Relaxed structures from a DFT study of S on Au's site at the 1/2⟨110⟩ 60° dislocation in Au (Fm-3m)

They can include metastable forms and reference structures, such as a clean host or a free molecule. Learned potentials proposed many of the starting structures, and made any amorphous part.

The defect in the dipole's cell (Au629S), relaxed in PBEsol with the first 420 atoms held:
630
Lattice="43.9403 0 -0.7218 1.2405 28.2963 0.7132 0 0 8.6613" pbc="T T T"
Au 30.898 0.944 -0.379
Au 36.045 0.956 -0.277
Au 27.482 3.318 -0.309
Au 32.586 3.256 -0.284
Au 22.343 3.484 -0.265
Au 42.462 10.467 -0.264
Au 44.093 12.923 -0.321
Au 37.706 3.279 -0.156
Au 29.203 5.614 -0.243
Au 34.266 5.583 -0.192
Au 24.117 5.735 -0.234
Au 30.933 7.942 -0.177
Au 25.957 8.037 -0.189
Au 40.888 8.031 -0.162
Au 37.557 10.347 -0.157
Au 39.202 12.779 -0.186
Au 40.848 15.215 -0.201
Au 42.473 17.647 -0.219
Au 41.219 1.049 -0.068
Au 39.33 5.637 -0.109
Au 35.922 7.942 -0.146
Au 32.637 10.303 -0.128
Au 27.719 10.375 -0.126
Au 29.42 12.727 -0.066
Au 34.316 12.698 -0.105
Au 35.974 15.122 -0.09
Au 37.597 17.567 -0.061
Au 42.842 3.41 -0.025
Au 31.095 15.093 -0.016
Au 32.749 17.485 0.031
Au 39.181 20.022 -0.03
Au 34.386 19.933 0.081
Au 32.21 22.332 0.143
Au 37.485 22.38 0.122
Au 33.931 24.628 0.185
Au 3.418 10.666 0.269
Au 39.146 24.696 0.317
Au 30.442 26.945 0.264
Au 35.608 26.94 0.29
Au 1.867 8.208 0.388
Au 1.799 15.387 0.369
Au 40.818 26.998 0.543
Au 42.774 22.468 0.58
Au 0.494 5.775 0.713
Au 44.384 24.811 0.692
Au 2.457 1.239 0.805
Au 4.097 3.591 0.917
Au 33.466 0.942 1.093
Au 28.332 0.979 1.065
Au 7.662 1.351 1.085
Au 30.035 3.273 1.136
Au 35.143 3.259 1.212
Au 24.919 3.391 1.15
Au 31.735 5.588 1.218
Au 26.666 5.664 1.198
Au 21.545 5.822 1.233
Au 5.761 5.899 1.224
Au 43.357 8.107 1.224
Au 40.011 10.398 1.245
Au 41.647 12.837 1.196
Au 43.294 15.285 1.17
Au 38.634 0.983 1.28
Au 9.334 3.659 1.262
Au 14.542 3.7 1.284
Au 36.798 5.597 1.295
Au 16.305 5.97 1.303
Au 33.429 7.931 1.283
Au 28.44 7.978 1.257
Au 38.409 7.977 1.301
Au 23.492 8.119 1.263
Au 18.646 8.322 1.307
Au 30.175 10.324 1.317
Au 35.1 10.313 1.308
Au 36.76 12.731 1.304
Au 38.409 15.168 1.304
Au 40.026 17.601 1.315
Au 41.597 20.023 1.274
Au 43.805 1.14 1.448
Au 40.27 3.332 1.357
Au 41.872 5.698 1.374
Au 11.007 5.981 1.366
Au 9.122 8.33 1.445
Au 13.89 8.419 1.369
Au 31.869 12.694 1.362
Au 33.537 15.089 1.395
Au 35.174 17.517 1.433
Au 10.721 10.801 1.496
Au 36.775 19.988 1.486
Au 4.005 22.616 1.545
Au 2.067 27.171 1.468
Au 5.866 10.718 1.619
Au 7.485 13.149 1.627
Au 9.132 15.587 1.625
Au 32.012 19.907 1.557
Au 7.477 20.34 1.625
Au 34.857 22.341 1.558
Au 31.326 24.63 1.641
Au 5.604 24.982 1.56
Au 7.237 27.334 1.633
Au 4.296 8.295 1.67
Au 4.246 15.476 1.737
Au 5.88 17.917 1.686
Au 2.531 20.204 1.712
Au 40.108 22.419 1.679
Au 36.535 24.66 1.654
Au 33.023 26.926 1.703
Au 0.971 10.565 1.813
Au 2.598 13.026 1.765
Au 0.98 17.745 1.847
Au 38.207 26.967 1.826
Au 41.772 24.726 1.986
Au 43.414 27.073 2.108
Au 1.488 3.501 2.22
Au 3.093 5.848 2.314
Au 5.052 1.319 2.366
Au 30.898 0.944 2.508
Au 36.045 0.956 2.61
Au 10.262 1.38 2.627
Au 27.482 3.318 2.578
Au 32.586 3.256 2.603
Au 22.343 3.484 2.622
Au 6.723 3.623 2.591
Au 29.203 5.614 2.644
Au 42.462 10.467 2.623
Au 44.093 12.923 2.566
Au 44.024 20.101 2.555
Au 37.706 3.279 2.731
Au 11.938 3.695 2.737
Au 34.266 5.583 2.695
Au 24.117 5.735 2.653
Au 18.942 5.908 2.709
Au 30.933 7.942 2.711
Au 35.922 7.942 2.741
Au 25.957 8.037 2.698
Au 40.888 8.031 2.725
Au 21.054 8.219 2.725
Au 37.557 10.347 2.73
Au 39.202 12.779 2.701
Au 40.848 15.215 2.687
Au 42.473 17.647 2.668
Au 41.219 1.049 2.819
Au 39.33 5.637 2.779
Au 8.383 5.939 2.796
Au 13.651 5.997 2.784
Au 11.514 8.386 2.846
Au 16.263 8.397 2.781
Au 32.637 10.303 2.759
Au 27.719 10.375 2.761
Au 29.42 12.727 2.821
Au 34.316 12.698 2.782
Au 35.974 15.122 2.797
Au 37.597 17.567 2.826
Au 42.842 3.41 2.863
Au 13.146 10.839 2.897
Au 31.095 15.093 2.871
Au 32.749 17.485 2.918
Au 39.181 20.022 2.857
Au 1.439 22.538 2.922
Au 3.031 24.902 2.941
Au 6.713 8.3 2.967
Au 8.297 10.752 2.992
Au 9.92 13.196 3.019
Au 34.386 19.933 2.969
Au 32.21 22.332 3.03
Au 37.485 22.38 3.009
Au 6.548 22.679 3.028
Au 4.653 27.264 2.984
Au 5.044 13.1 3.134
Au 6.69 15.538 3.118
Au 8.333 17.971 3.086
Au 4.998 20.283 3.091
Au 33.931 24.628 3.072
Au 8.168 25.039 3.072
Au 3.418 10.666 3.156
Au 3.428 17.845 3.199
Au 39.146 24.696 3.204
Au 30.442 26.945 3.151
Au 35.608 26.94 3.177
Au 9.827 27.364 3.191
Au 1.867 8.208 3.275
Au 1.799 15.387 3.256
Au 40.818 26.998 3.43
Au 42.774 22.468 3.467
Au 0.494 5.775 3.6
Au 44.384 24.811 3.579
Au 2.457 1.239 3.692
Au 4.097 3.591 3.804
Au 33.466 0.942 3.98
Au 28.332 0.979 3.952
Au 7.662 1.351 3.972
Au 30.035 3.273 4.023
Au 24.919 3.391 4.037
Au 35.143 3.259 4.099
Au 9.334 3.659 4.149
Au 31.735 5.588 4.105
Au 26.666 5.664 4.085
Au 21.545 5.822 4.12
Au 5.761 5.899 4.111
Au 28.44 7.978 4.144
Au 43.357 8.107 4.111
Au 40.011 10.398 4.132
Au 41.647 12.837 4.083
Au 43.294 15.285 4.057
Au 38.634 0.983 4.167
Au 40.27 3.332 4.244
Au 14.542 3.7 4.171
Au 36.798 5.597 4.182
Au 16.305 5.97 4.191
Au 33.429 7.931 4.17
Au 38.409 7.977 4.188
Au 23.492 8.119 4.15
Au 18.646 8.322 4.194
Au 30.175 10.324 4.204
Au 35.1 10.313 4.195
Au 31.869 12.694 4.249
Au 36.76 12.731 4.191
Au 38.409 15.168 4.191
Au 40.026 17.601 4.202
Au 41.597 20.023 4.161
Au 43.805 1.14 4.335
Au 41.872 5.698 4.261
Au 11.007 5.981 4.253
Au 9.122 8.33 4.332
Au 13.89 8.419 4.257
Au 33.537 15.089 4.282
Au 35.174 17.517 4.32
Au 10.721 10.801 4.383
Au 32.012 19.907 4.444
Au 36.775 19.988 4.373
Au 34.857 22.341 4.445
Au 4.005 22.616 4.433
Au 5.604 24.982 4.447
Au 2.067 27.171 4.355
Au 5.866 10.718 4.506
Au 7.485 13.149 4.514
Au 9.132 15.587 4.512
Au 7.477 20.34 4.512
Au 31.326 24.63 4.528
Au 36.535 24.66 4.541
Au 7.237 27.334 4.52
Au 4.296 8.295 4.557
Au 4.246 15.476 4.624
Au 5.88 17.917 4.573
Au 2.531 20.204 4.599
Au 40.108 22.419 4.566
Au 33.023 26.926 4.59
Au 0.971 10.565 4.7
Au 2.598 13.026 4.652
Au 0.98 17.745 4.734
Au 38.207 26.968 4.713
Au 41.772 24.726 4.873
Au 43.414 27.073 4.996
Au 1.488 3.501 5.107
Au 3.093 5.848 5.201
Au 5.052 1.319 5.253
Au 30.898 0.944 5.395
Au 44.024 20.101 5.442
Au 36.045 0.956 5.497
Au 10.262 1.38 5.514
Au 27.482 3.318 5.465
Au 32.586 3.256 5.49
Au 22.343 3.484 5.51
Au 6.723 3.623 5.478
Au 29.203 5.614 5.531
Au 24.117 5.735 5.54
Au 42.462 10.467 5.51
Au 44.093 12.923 5.453
Au 37.706 3.279 5.618
Au 11.938 3.695 5.624
Au 34.266 5.583 5.582
Au 18.942 5.908 5.596
Au 30.933 7.942 5.598
Au 35.922 7.942 5.628
Au 25.957 8.037 5.586
Au 40.888 8.031 5.612
Au 21.054 8.219 5.612
Au 32.637 10.303 5.647
Au 37.557 10.347 5.617
Au 27.719 10.375 5.648
Au 39.202 12.779 5.588
Au 40.848 15.215 5.574
Au 42.473 17.647 5.555
Au 41.219 1.049 5.706
Au 39.33 5.637 5.666
Au 8.383 5.94 5.683
Au 13.651 5.997 5.671
Au 11.514 8.386 5.733
Au 16.263 8.397 5.668
Au 29.42 12.727 5.709
Au 34.316 12.698 5.669
Au 35.974 15.122 5.685
Au 37.597 17.567 5.713
Au 39.181 20.022 5.744
Au 42.842 3.41 5.75
Au 13.145 10.839 5.784
Au 31.095 15.093 5.758
Au 32.749 17.485 5.805
Au 1.439 22.538 5.809
Au 3.031 24.902 5.828
Au 6.713 8.3 5.855
Au 8.297 10.752 5.879
Au 9.92 13.196 5.906
Au 34.386 19.933 5.856
Au 32.21 22.332 5.917
Au 37.485 22.38 5.896
Au 6.548 22.679 5.916
Au 4.653 27.264 5.871
Au 3.418 10.666 6.043
Au 5.044 13.1 6.021
Au 6.69 15.538 6.005
Au 8.333 17.971 5.973
Au 4.998 20.283 5.978
Au 33.931 24.628 5.959
Au 8.168 25.039 5.959
Au 30.442 26.945 6.038
Au 1.799 15.387 6.143
Au 3.428 17.845 6.086
Au 39.146 24.696 6.091
Au 35.608 26.94 6.064
Au 9.827 27.364 6.078
Au 1.867 8.208 6.162
Au 40.818 26.998 6.317
Au 42.774 22.468 6.354
Au 0.494 5.775 6.487
Au 44.384 24.811 6.466
Au 2.457 1.239 6.579
Au 4.097 3.591 6.692
Au 28.332 0.979 6.839
Au 33.466 0.942 6.867
Au 7.662 1.351 6.859
Au 30.035 3.273 6.91
Au 24.919 3.391 6.925
Au 43.294 15.285 6.944
Au 35.143 3.259 6.987
Au 9.334 3.659 7.037
Au 31.735 5.588 6.992
Au 26.666 5.664 6.973
Au 21.545 5.822 7.007
Au 5.761 5.899 6.998
Au 28.44 7.978 7.031
Au 23.492 8.119 7.038
Au 43.357 8.107 6.999
Au 40.011 10.398 7.019
Au 41.647 12.837 6.971
Au 41.597 20.023 7.048
Au 38.634 0.983 7.053
Au 40.27 3.332 7.131
Au 14.542 3.7 7.058
Au 36.798 5.597 7.069
Au 41.872 5.698 7.149
Au 11.007 5.981 7.14
Au 16.305 5.97 7.078
Au 33.429 7.931 7.057
Au 38.409 7.977 7.075
Au 18.646 8.322 7.081
Au 13.89 8.419 7.144
Au 30.175 10.324 7.091
Au 35.1 10.313 7.083
Au 31.869 12.694 7.136
Au 36.76 12.731 7.079
Au 38.409 15.168 7.079
Au 40.026 17.601 7.09
Au 43.805 1.14 7.223
Au 9.122 8.33 7.219
Au 33.537 15.089 7.17
Au 35.174 17.517 7.208
Au 2.067 27.171 7.242
Au 10.721 10.801 7.27
Au 32.012 19.907 7.332
Au 36.775 19.988 7.26
Au 34.857 22.341 7.333
Au 4.005 22.616 7.32
Au 5.604 24.982 7.334
Au 4.296 8.295 7.444
Au 5.866 10.718 7.393
Au 7.485 13.149 7.402
Au 9.132 15.587 7.399
Au 7.477 20.34 7.399
Au 31.326 24.63 7.415
Au 36.535 24.66 7.429
Au 7.237 27.334 7.407
Au 2.598 13.026 7.539
Au 4.246 15.476 7.511
Au 5.88 17.917 7.461
Au 2.531 20.204 7.486
Au 40.108 22.419 7.454
Au 33.023 26.926 7.478
Au 0.971 10.565 7.586
Au 0.98 17.745 7.621
Au 38.207 26.967 7.601
Au 41.772 24.726 7.76
Au 43.414 27.073 7.883
Au 1.488 3.502 7.994
Au 5.052 1.319 8.14
Au 3.093 5.848 8.088
Au 44.024 20.101 8.33
Au 10.262 1.38 8.401
Au 6.723 3.623 8.365
Au 11.938 3.695 8.511
Au 18.942 5.908 8.483
Au 21.054 8.219 8.499
Au 8.383 5.939 8.569
Au 13.651 5.997 8.558
Au 11.514 8.386 8.62
Au 16.263 8.397 8.555
Au 6.713 8.3 8.741
Au 13.146 10.839 8.671
Au 1.439 22.538 8.695
Au 3.031 24.902 8.715
Au 8.297 10.752 8.766
Au 9.92 13.196 8.793
Au 6.548 22.679 8.802
Au 8.168 25.039 8.846
Au 4.653 27.264 8.757
Au 5.044 13.1 8.908
Au 6.69 15.538 8.892
Au 8.333 17.971 8.86
Au 4.998 20.283 8.865
Au 3.428 17.845 8.973
Au 9.827 27.364 8.965
Au 25.761 1.051 -0.357
Au 20.598 1.245 -0.284
Au 24.54 12.89 -0.034
Au 26.216 15.226 0.035
Au 21.349 15.457 0.075
Au 27.895 17.569 0.099
Au 23.041 17.783 0.145
Au 29.637 19.936 0.145
Au 24.837 20.121 0.199
Au 26.952 22.431 0.216
Au 28.73 24.681 0.229
S 20.131 20.833 0.271
Au 21.9 22.652 0.276
Au 23.562 24.871 0.304
Au 25.276 27.102 0.328
Au 20.112 27.287 0.398
Au 23.183 1.145 1.12
Au 18.014 1.33 1.194
Au 12.849 1.401 1.217
Au 19.751 3.58 1.218
Au 25.275 10.453 1.324
Au 20.418 10.67 1.357
Au 15.574 10.832 1.418
Au 26.977 12.795 1.393
Au 22.106 13.008 1.427
Au 12.356 13.235 1.533
Au 17.241 13.201 1.473
Au 28.653 15.141 1.455
Au 23.783 15.335 1.5
Au 18.915 15.558 1.529
Au 30.321 17.502 1.511
Au 14.023 15.634 1.564
Au 25.47 17.67 1.566
Au 20.606 17.909 1.585
Au 10.79 18.007 1.617
Au 15.72 18.006 1.6
Au 27.249 20.015 1.618
Au 12.453 20.391 1.636
Au 29.567 22.362 1.624
Au 9.079 22.723 1.625
Au 22.399 20.199 1.672
Au 17.444 20.343 1.651
Au 24.387 22.52 1.708
Au 14.133 22.739 1.7
Au 26.144 24.77 1.715
Au 10.729 25.064 1.705
Au 27.864 27.014 1.736
Au 19.174 22.69 1.778
Au 20.956 24.945 1.778
Au 15.836 25.058 1.783
Au 22.689 27.2 1.81
Au 12.407 27.384 1.824
Au 17.54 27.358 1.856
Au 25.76 1.05 2.531
Au 20.598 1.244 2.603
Au 15.432 1.386 2.662
Au 17.149 3.659 2.698
Au 22.841 10.554 2.779
Au 17.997 10.771 2.829
Au 24.54 12.889 2.853
Au 19.674 13.116 2.891
Au 14.796 13.236 2.944
Au 26.216 15.227 2.922
Au 21.35 15.442 2.964
Au 11.575 15.624 3.033
Au 16.471 15.607 2.991
Au 27.894 17.568 2.985
Au 23.04 17.775 3.032
Au 13.254 18.02 3.049
Au 18.174 17.962 3.04
Au 29.635 19.936 3.034
Au 24.833 20.111 3.087
Au 19.918 20.276 3.102
Au 9.96 20.377 3.067
Au 14.94 20.383 3.098
Au 26.95 22.43 3.105
Au 11.606 22.74 3.112
Au 28.727 24.681 3.118
Au 21.778 22.608 3.168
Au 16.649 22.712 3.168
Au 23.538 24.858 3.192
Au 18.387 25.013 3.231
Au 13.285 25.072 3.201
Au 25.272 27.099 3.216
Au 20.109 27.289 3.285
Au 14.976 27.386 3.299
Au 23.181 1.142 4.007
Au 18.011 1.333 4.082
Au 12.849 1.4 4.104
Au 19.751 3.581 4.104
Au 25.275 10.45 4.211
Au 20.417 10.669 4.245
Au 15.572 10.83 4.304
Au 26.977 12.794 4.279
Au 22.109 12.993 4.314
Au 28.653 15.141 4.342
Au 12.356 13.234 4.42
Au 17.237 13.196 4.36
Au 23.783 15.336 4.387
Au 18.913 15.545 4.421
Au 30.321 17.502 4.397
Au 14.023 15.633 4.45
Au 25.469 17.667 4.456
Au 20.616 17.882 4.487
Au 10.791 18.006 4.506
Au 15.719 18.006 4.49
Au 27.241 20.012 4.505
Au 22.387 20.223 4.549
Au 12.445 20.391 4.524
Au 17.439 20.36 4.548
Au 29.562 22.362 4.51
Au 9.076 22.723 4.512
Au 24.345 22.513 4.579
Au 14.132 22.741 4.588
Au 19.22 22.661 4.615
Au 26.122 24.76 4.6
Au 10.73 25.064 4.592
Au 27.856 27.007 4.623
Au 20.954 24.947 4.665
Au 15.832 25.059 4.672
Au 22.686 27.196 4.697
Au 17.545 27.344 4.743
Au 12.408 27.383 4.711
Au 25.759 1.049 5.417
Au 20.596 1.244 5.488
Au 15.432 1.385 5.543
Au 17.148 3.66 5.587
Au 22.841 10.552 5.67
Au 17.996 10.771 5.717
Au 24.539 12.888 5.738
Au 19.674 13.113 5.781
Au 14.797 13.237 5.831
Au 26.216 15.224 5.81
Au 21.351 15.439 5.844
Au 11.576 15.624 5.92
Au 16.471 15.609 5.878
Au 27.894 17.567 5.873
Au 23.041 17.778 5.921
Au 13.254 18.022 5.938
Au 18.172 17.966 5.937
Au 29.634 19.936 5.918
Au 24.833 20.111 5.975
Au 19.915 20.279 6.003
Au 9.96 20.377 5.957
Au 14.939 20.384 5.977
Au 26.945 22.429 5.988
Au 21.774 22.605 6.045
Au 11.606 22.74 5.998
Au 16.652 22.712 6.048
Au 28.725 24.68 6.002
Au 23.534 24.857 6.079
Au 18.386 25.012 6.118
Au 13.285 25.072 6.09
Au 25.271 27.097 6.104
Au 20.109 27.288 6.171
Au 14.977 27.385 6.187
Au 23.181 1.144 6.894
Au 18.014 1.33 6.967
Au 12.849 1.401 6.991
Au 19.751 3.58 6.991
Au 25.274 10.453 7.099
Au 20.418 10.668 7.133
Au 15.573 10.832 7.191
Au 26.976 12.794 7.167
Au 22.106 13.005 7.203
Au 17.239 13.201 7.247
Au 28.653 15.141 7.229
Au 12.356 13.235 7.307
Au 23.783 15.332 7.274
Au 14.025 15.637 7.337
Au 18.914 15.556 7.311
Au 30.321 17.502 7.285
Au 25.47 17.668 7.345
Au 20.609 17.897 7.385
Au 10.79 18.008 7.392
Au 15.721 18.009 7.382
Au 27.249 20.014 7.392
Au 22.388 20.2 7.423
Au 17.444 20.345 7.441
Au 12.454 20.392 7.412
Au 29.565 22.361 7.397
Au 9.079 22.723 7.399
Au 24.378 22.516 7.45
Au 14.133 22.739 7.476
Au 19.179 22.68 7.457
Au 26.14 24.768 7.484
Au 20.954 24.943 7.55
Au 10.73 25.064 7.479
Au 27.864 27.013 7.509
Au 15.837 25.057 7.561
Au 22.686 27.2 7.583
Au 12.406 27.383 7.599
Au 17.54 27.357 7.632
Au 15.43 1.39 8.433
Au 17.15 3.658 8.473
Au 22.841 10.557 8.556
Au 17.997 10.772 8.603
Au 19.675 13.119 8.667
Au 14.795 13.233 8.717
Au 11.576 15.625 8.806
Au 16.467 15.602 8.765
Au 13.254 18.022 8.824
Au 18.186 17.991 8.821
Au 9.962 20.377 8.843
Au 14.95 20.387 8.869
Au 11.607 22.741 8.886
Au 16.663 22.712 8.938
Au 18.391 25.017 9.004
Au 13.285 25.071 8.977
Au 14.976 27.386 9.073

The defect in the perfect supercell (Au242S), relaxed in PBEsol with the first 39 atoms held:
243
Lattice="22.5026 0 1.4436 12.5015 21.2157 1.4436 0 0 8.6613" pbc="T T T"
Au 7.501 7.072 1.444
Au 9.168 9.429 1.444
Au 8.334 4.715 2.887
Au 10.001 7.072 2.887
Au 6.667 9.429 2.887
Au 11.668 9.429 2.887
Au 18.336 11.787 2.887
Au 23.336 11.787 2.887
Au 20.002 14.144 2.887
Au 21.669 16.501 2.887
Au 7.501 7.072 4.331
Au 9.168 9.429 4.331
Au 20.836 11.787 4.331
Au 25.836 11.787 4.331
Au 22.503 14.144 4.331
Au 8.334 4.715 5.774
Au 10.001 7.072 5.774
Au 6.667 9.429 5.774
Au 11.668 9.429 5.774
Au 18.336 11.787 5.774
Au 23.336 11.787 5.774
Au 20.002 14.144 5.774
Au 21.669 16.501 5.774
Au 7.501 7.072 7.218
Au 9.168 9.429 7.218
Au 20.836 11.787 7.218
Au 25.836 11.787 7.218
Au 22.503 14.144 7.218
Au 8.334 4.715 8.661
Au 10.001 7.072 8.661
Au 6.667 9.429 8.661
Au 11.668 9.429 8.661
Au 18.336 11.787 8.661
Au 23.336 11.787 8.661
Au 20.002 14.144 8.661
Au 21.669 16.501 8.661
Au 20.836 11.787 10.105
Au 25.836 11.787 10.105
Au 22.503 14.144 10.105
Au 2.507 0.004 1.445
Au 7.501 0 1.442
Au 12.492 0 1.447
Au 4.165 2.357 1.441
Au 9.161 2.356 1.442
Au 14.16 2.363 1.445
Au 19.183 2.363 1.443
Au 5.833 4.714 1.443
Au 10.831 4.713 1.441
Au 15.832 4.727 1.443
Au 12.501 7.074 1.443
Au 17.505 7.074 1.441
Au 14.17 9.432 1.442
Au 10.836 11.785 1.444
Au 15.836 11.79 1.443
Au 12.504 14.149 1.443
Au 14.171 16.51 1.444
Au 17.462 0.018 1.497
Au 5.01 0.001 2.885
Au 9.999 -0.001 2.892
Au 15.002 0.005 2.886
Au 21.669 2.348 2.88
Au 1.665 2.357 2.883
Au 6.664 2.357 2.885
Au 11.661 2.356 2.886
Au 16.662 2.381 2.89
Au 3.333 4.715 2.886
Au 13.33 4.718 2.885
Au 18.34 4.716 2.884
Au 23.335 4.711 2.885
Au 5.001 7.072 2.887
Au 15 7.08 2.886
Au 20.006 7.068 2.887
Au 25.003 7.072 2.885
Au 16.673 9.429 2.885
Au 21.669 9.428 2.888
Au 26.669 9.429 2.887
Au 8.333 11.783 2.888
Au 13.336 11.788 2.885
Au 28.336 11.787 2.886
Au 10.004 14.136 2.887
Au 15.005 14.148 2.887
Au 25.003 14.143 2.887
Au 30.005 14.141 2.888
Au 11.675 16.498 2.893
Au 16.671 16.506 2.887
Au 26.669 16.501 2.889
Au 31.683 16.492 2.899
Au 13.334 18.87 2.885
Au 18.337 18.861 2.887
Au 23.34 18.859 2.889
Au 28.338 18.854 2.888
Au 33.349 18.872 2.888
Au 2.506 0.001 4.322
Au 7.501 0 4.332
Au 12.513 0.001 4.331
Au 17.512 0.003 4.332
Au 4.163 2.356 4.33
Au 9.164 2.357 4.329
Au 14.16 2.364 4.329
Au 19.167 2.351 4.33
Au 5.833 4.713 4.33
Au 10.833 4.714 4.33
Au 15.828 4.727 4.329
Au 20.84 4.706 4.328
Au 12.501 7.074 4.33
Au 17.505 7.07 4.33
Au 22.504 7.069 4.329
Au 14.168 9.436 4.33
Au 19.171 9.428 4.33
Au 24.169 9.428 4.33
Au 10.836 11.788 4.331
Au 15.836 11.787 4.33
Au 12.508 14.141 4.331
Au 17.502 14.145 4.33
Au 27.503 14.144 4.331
Au 14.173 16.51 4.332
Au 19.17 16.503 4.331
Au 24.17 16.503 4.332
Au 29.173 16.499 4.333
Au 15.834 18.863 4.33
Au 20.838 18.859 4.331
Au 25.839 18.86 4.333
Au 30.841 18.852 4.335
Au 12.507 21.212 4.326
Au 32.522 21.21 4.331
Au 4.996 0 5.773
Au 10.003 -0.001 5.773
Au 14.998 0.002 5.776
Au 1.659 2.352 5.771
Au 6.665 2.357 5.774
Au 11.663 2.354 5.773
Au 16.66 2.381 5.767
Au 21.671 2.35 5.776
Au 3.332 4.712 5.772
Au 13.33 4.717 5.773
Au 18.342 4.717 5.771
Au 23.337 4.713 5.771
Au 5.001 7.07 5.774
Au 14.999 7.08 5.774
Au 20.007 7.069 5.772
Au 25.005 7.074 5.774
Au 16.671 9.431 5.774
Au 21.67 9.429 5.773
Au 26.671 9.431 5.774
Au 8.334 11.785 5.774
Au 13.335 11.789 5.778
Au 28.337 11.789 5.775
Au 10.005 14.138 5.776
Au 15.004 14.149 5.774
Au 25.004 14.145 5.775
Au 30.005 14.142 5.774
Au 11.675 16.499 5.774
Au 16.671 16.505 5.774
Au 26.672 16.502 5.776
Au 31.675 16.492 5.776
Au 13.336 18.868 5.776
Au 18.339 18.861 5.774
Au 23.337 18.86 5.776
Au 28.341 18.859 5.776
Au 33.339 18.854 5.777
Au 2.494 0.003 7.214
Au 7.498 0.001 7.215
Au 17.449 0.016 7.165
Au 22.487 0.002 7.229
Au 4.161 2.356 7.215
Au 9.165 2.356 7.216
Au 14.159 2.359 7.215
Au 19.181 2.364 7.214
Au 5.833 4.713 7.217
Au 10.832 4.713 7.218
Au 15.832 4.726 7.213
Au 20.842 4.71 7.22
Au 12.501 7.074 7.218
Au 17.505 7.075 7.217
Au 22.504 7.069 7.216
Au 14.17 9.433 7.218
Au 19.172 9.429 7.216
Au 24.169 9.428 7.218
Au 10.835 11.785 7.219
Au 15.835 11.791 7.216
Au 12.502 14.15 7.22
Au 17.503 14.146 7.218
Au 27.504 14.144 7.22
Au 14.17 16.509 7.221
Au 19.172 16.504 7.218
Au 24.169 16.502 7.217
Au 29.173 16.5 7.219
Au 15.838 18.861 7.217
Au 20.837 18.86 7.219
Au 25.838 18.859 7.219
Au 30.843 18.85 7.217
Au 32.526 21.209 7.228
Au 4.997 0.002 8.659
Au 9.996 0 8.662
Au 14.987 0.002 8.664
Au 21.663 2.334 8.657
Au 1.659 2.35 8.657
Au 6.664 2.358 8.659
Au 11.663 2.355 8.661
Au 16.649 2.374 8.66
Au 3.332 4.71 8.66
Au 13.333 4.716 8.659
Au 18.333 4.713 8.659
Au 23.342 4.714 8.659
Au 5.001 7.069 8.661
Au 15.003 7.077 8.66
Au 20.004 7.07 8.659
Au 25.005 7.072 8.661
Au 16.672 9.434 8.66
Au 21.67 9.429 8.661
Au 26.67 9.428 8.661
Au 8.335 11.785 8.662
Au 13.334 11.79 8.662
Au 28.335 11.786 8.662
Au 10.004 14.141 8.662
Au 15.002 14.149 8.661
Au 25.003 14.144 8.662
Au 30.006 14.141 8.662
Au 11.668 16.51 8.665
Au 16.672 16.506 8.661
Au 26.669 16.501 8.662
Au 31.682 16.492 8.656
Au 13.335 18.873 8.663
Au 18.34 18.861 8.663
Au 23.336 18.857 8.66
Au 28.338 18.852 8.665
Au 33.351 18.87 8.667
Au 24.994 21.212 8.662
Au 22.481 0.004 10.085
Au 20.841 4.709 10.097
Au 22.502 7.069 10.104
Au 19.172 9.428 10.105
Au 24.168 9.428 10.104
Au 17.503 14.147 10.104
Au 27.508 14.15 10.105
Au 19.172 16.504 10.105
Au 24.168 16.501 10.106
Au 29.18 16.503 10.107
Au 30.854 18.819 10.108
Au 15.837 18.863 10.105
Au 20.84 18.86 10.106
Au 25.835 18.858 10.105
S 32.017 21.178 10.086
